Simulation summary

| Compound | Space group | Method | Result |
|---|---|---|---|
| germanium monoselenide | Cmcm, #63 | r²SCAN+rVV10 | wavenumber of the lowest optical phonon at the Γ point -119 cm-1; highest optical phonon frequency for q → 0 including the nonanalytic term 235 cm-1 |
| zirconium nitride bromide | Pmmn, #59 | r²SCAN+D4 | wavenumber of the lowest optical phonon at the Γ point 51 cm-1; highest optical phonon frequency for q → 0 including the nonanalytic term 703 cm-1 |
| MgCdSi₂As₄ | I-4, #82 | r²SCAN+rVV10 | wavenumber of the lowest optical phonon at the Γ point 63 cm-1; highest optical phonon frequency for q → 0 including the nonanalytic term 412 cm-1 |
| Ta-Nb compound Ta₂Nb | Cmme, #67 | r²SCAN | wavenumber of the lowest optical phonon at the Γ point 42 cm-1; ω_max(Γ) without LO-TO splitting 162 cm-1 |
| LiVRhGa | F-43m | r²SCAN+rVV10 | wavenumber of the lowest optical phonon at the Γ point 211 cm-1; highest optical phonon frequency for q → 0 including the nonanalytic term 464 cm-1 |
| CsKTeS₂ | Cmc2₁, #36 | r²SCAN+rVV10 | wavenumber of the lowest optical phonon at the Γ point 42 cm-1; highest optical phonon frequency for q → 0 including the nonanalytic term 347 cm-1; average polar-mode frequency ⟨ω⟩ 70 cm-1 |
| thallium scandium telluride (TlScTe₂) | I4/mcm, #140 | r²SCAN+rVV10 | wavenumber of the lowest optical phonon at the Γ point 22 cm-1; highest optical phonon frequency for q → 0 including the nonanalytic term 278 cm-1 |
| AsPS₃ | P1, #1 | r²SCAN+D4 | wavenumber of the lowest optical phonon at the Γ point 53 cm-1; highest optical phonon frequency for q → 0 including the nonanalytic term 477 cm-1 |
| thallium actinium telluride (TlAcTe₂) | I4₁/amd, #141 | r²SCAN+rVV10 | wavenumber of the lowest optical phonon at the Γ point 27 cm-1; frequency of the highest phonon mode 139 cm-1 |
| lithium calcium magnesium arsenide (Li₃Ca₂MgAs₃) | R3m, #160 | r²SCAN+rVV10 | wavenumber of the lowest optical phonon at the Γ point 88 cm-1; frequency of the highest phonon mode 458 cm-1 |
| potassium hexafluorotantalate | P4₂/mcm, #132 | r²SCAN+rVV10 | wavenumber of the lowest optical phonon at the Γ point -37 cm-1; highest optical phonon frequency for q → 0 including the nonanalytic term 699 cm-1 |
| 2H-tungsten disulphide | - | r²SCAN+rVV10 | wavenumber of the lowest optical phonon at the Γ point 25 cm-1; highest optical phonon frequency for q → 0 including the nonanalytic term 442 cm-1 |